| formula | symmetry | method | remark | MgCdS<sub>2</sub>–MgCdTe<sub>2</sub> mixing energy (P3m1 endmembers as reference) [meV per atom] |
|---|---|---|---|---|
| CdMgSTe | Cm, No. 8 | DFT-LDA | doubtful: it includes the strain energy of another functional's geometry | 28.36 |